DFT results

Mg1 S3 Sr2 (P-3m1, trigonal), neutral copper interstitial (Cu_i), 24-atom supercell, referenced to the pure elements
functional: HSE
remark: doubtful: it includes the strain energy of another functional's geometry
formation energy E_f: 3.0 eV

ordered InP0.875As0.125 (Amm2, orthorhombic), neutral indium monovacancy (V_In) (site 2 of 6), 32-atom supercell, referenced to the pure elements
functional: SevenNet-l3i5+D3(BJ) (machine-learned potential)
formation energy E_f: 3.0 eV

Ag1 S2 Y1 (P3m1, trigonal), neutral sulfur on the silver site (S_Ag), 36-atom supercell, referenced to the pure elements
functional: r²SCAN
remark: doubtful: a label or description may not fit the structure that was computed
formation energy E_f: 1.8 eV

Ba2 Cu1 Ge1 Si2 (Fmmm, orthorhombic), neutral copper monovacancy (V_Cu), 24-atom supercell, referenced to the pure elements
functional: GGA-PBEsol
formation energy E_f: 1.1 eV

Ga1 I1 S1 (Pmn2_1, orthorhombic), neutral sulfur monovacancy (V_S), 36-atom supercell, referenced to the pure elements
functional: r²SCAN+D4
formation energy E_f: 3.2 eV

Al1 Ni1 Pd1 Rh1 (F-43m, cubic), neutral palladium on the aluminum site (Pd_Al), 32-atom supercell, referenced to the pure elements
functional: r²SCAN
formation energy E_f: 2.5 eV

Co5 Ni1 Se8 (I-4m2, tetragonal), neutral cobalt monovacancy (V_Co) (6-fold site), 28-atom supercell, referenced to the pure elements
functional: LDA
remark: doubtful: it includes the strain energy of another functional's geometry
formation energy E_f: 1.7 eV

Ag1 Cu4 Ti3 (Pmm2, orthorhombic), neutral copper monovacancy (V_Cu) (next to 4 Ag, 6 Cu and 2 Ti), 32-atom supercell, referenced to the pure elements
functional: rev-vdW-DF2
remark: doubtful: it includes the strain energy of another functional's geometry
formation energy E_f: 1.0 eV

ordered Cd0.75Zn0.25Se (Amm2, orthorhombic), neutral selenium monovacancy (V_Se) (next to 2 Cd and 2 Zn), 32-atom supercell, referenced to the pure elements
functional: HSE
remark: doubtful: it includes the strain energy of another functional's geometry
formation energy E_f: 3.2 eV

In4Sb3Se (I-42m), neutral In-on-Sb antisite (site 1 of 2), 32-atom cell, from the pure elements
functional: GGA-PBEsol
formation energy E_f: -0.2 eV

Ca1 I1 N1 Sr1 (P6_3mc, hexagonal), neutral calcium monovacancy (V_Ca), 32-atom supercell, referenced to the pure elements
functional: HSE
remark: doubtful: it includes the strain energy of another functional's geometry
formation energy E_f: 4.6 eV

SrCaZn2Si2 (P-3m1), neutral Si interstitial, 24-atom cell, from the pure elements
functional: LDA
remark: doubtful: it includes the strain energy of another functional's geometry
formation energy E_f: 1.5 eV

Ca1 O8 Sr1 U2 (P2/m, monoclinic), neutral oxygen monovacancy (V_O) (site 2 of 4), 24-atom supercell, referenced to the pure elements
functional: HSE
remark: doubtful: it includes the strain energy of another functional's geometry
formation energy E_f: 2.0 eV

F7 In3 Se1, neutral fluorine monovacancy (V_F) (site 1 of 3) in a sheet, 33-atom supercell, referenced to the pure elements
functional: LDA
formation energy E_f: 4.9 eV

Sb4 Se3 (R-3m, rhombohedral), neutral oxygen interstitial (O_i), Se-rich environment, 28 atoms per supercell
functional: r²SCAN+D3(BJ)
formation energy E_f: -1.0 eV

Mo6 Ta1 Ti2 (C2/m, monoclinic), neutral molybdenum monovacancy (V_Mo) (14-fold site), 27-atom supercell, referenced to the pure elements
functional: GGA-PBEsol
formation energy E_f: 3.7 eV

Cu1 In1 Pd2 (P4/mmm, tetragonal), neutral boron interstitial (B_i), 32-atom supercell, referenced to the pure elements
functional: AM05
remark: doubtful: it includes the strain energy of another functional's geometry
formation energy E_f: 0.2 eV

S4 Ta1 W1 (Pmmn, orthorhombic), neutral sulfur monovacancy (V_S) (next to 2 Ta and 1 W), 24-atom supercell, referenced to the pure elements
functional: MACE-MPA-0 (machine-learned potential)
remark: doubtful: it includes the strain energy of another functional's geometry
formation energy E_f: 2.8 eV

Ca6 O8 Ru1 (I4/mmm, tetragonal), neutral hydrogen interstitial (H_i), 30-atom supercell, referenced to the pure elements
functional: BEEF-vdW
remark: doubtful: it includes the strain energy of another functional's geometry
formation energy E_f: 0.4 eV

Cd3 Pb3 S4 Se2 (Cm, monoclinic), neutral cadmium monovacancy (V_Cd) (next to 4 S), 36-atom supercell, referenced to the pure elements
functional: GGA-PBEsol
formation energy E_f: 2.0 eV

Hf4 S3 Se4 Te1 (Pm, monoclinic), neutral lithium interstitial (Li_i), 24-atom supercell, referenced to the pure elements
functional: rVV10
formation energy E_f: -1.4 eV

Ge1 In2 O6 Zn1 (C2/m, monoclinic), neutral zinc monovacancy (V_Zn), 40-atom supercell, referenced to the pure elements
functional: OFR2
remark: doubtful: it includes the strain energy of another functional's geometry
formation energy E_f: 5.0 eV

Ga2 La6 N1 O1 (Fm-3m, cubic), neutral gallium monovacancy (V_Ga), 30-atom supercell, referenced to the pure elements
functional: r²SCAN
formation energy E_f: 3.5 eV

Mg7Sc (I4/mmm), neutral Mg-on-Sc antisite, 72-atom cell, Mg-rich
functional: r²SCAN
formation energy E_f: 0.4 eV